Computed values

Crystal, Symmetry, Method, Remark, ω_max(Γ) [cm-1]
CaV2Ga4, "I4/mmm, No. 139", PBEsol, without LO-TO splitting, 277
Cu8In, "I4/mmm, No. 139", PET-OMat-S (machine-learned potential), without LO-TO splitting, 217